Compound	Space group	System	Theory	Result
In2TiO2	C2/m	-	r2SCAN	calculated band gap 0.00 eV
Ag₂S₄SiSr	I222	(100)-oriented surface	r2SCAN+rVV10	surface formation energy 0.47 J m⁻²
BaSr₄Te₅	C2/m	-	the study of doping limits (r2SCAN, against HSE06's band edges)	p-type doping limit above the VBM -0.34 eV; n-type doping limit below the CBM -1.27 eV; larger of the n-type and p-type doping limits -0.34 eV
CoPPt	Pmn2₁	(010)-oriented surface, NSP calculation	r2SCAN	surface formation energy 1.51 J m⁻²
O₄Y₂	C2/m	-	r2SCAN	ρ 5.19 g/cc; energy above the convex hull of competing phases 3 meV per atom; cohesive energy 6.48 eV atom⁻¹
MnN₈U₄	P4/mmm	-	r2SCAN	ρ 11.78 g/cc; energy above the convex hull of competing phases 38 meV per atom; cohesive energy 6.34 eV atom⁻¹
AlCNSi	Pmn2₁	-	r2SCAN	ρ 3.24 g/cc; energy above the convex hull of competing phases 54 meV per atom; cohesive energy 6.08 eV atom⁻¹
O₅TiW	P2₁	-	PBEsol	calculated band gap 1.24 eV
AlO₂₀Ti₅WZr₃	P1	-	r2SCAN	average volume per atom 10.5 Å³ per atom
Mg2Cu	I4/mcm	-	r2SCAN	total magnetic moment per atom 0.00 μB per atom
Br₈Cl₇Ga₈Sb	P2	-	rev-vdW-DF2	ρ 3.58 g/cc; energy above the convex hull of competing phases 90 meV per atom
Be₂InLiTe₄	I4̄2m	-	HSE06	calculated band gap 2.07 eV